When the Ag impurity in the bcc-Mo Σ3(110) twist GB (solute coverage of one atom per 0.84 nm²) is calculated with r2SCAN meta-GGA (remark: only its sign was checked against measurements), the change in ideal work of separation per segregant atom, Rice-Wang thermodynamic model, segregant at its most favourable site on either fracture surface (negative if embrittling) is -1.57 eV and the areal change in separation energy caused by the solute, for the most favorable site on either fracture surface is -0.30 J m-2.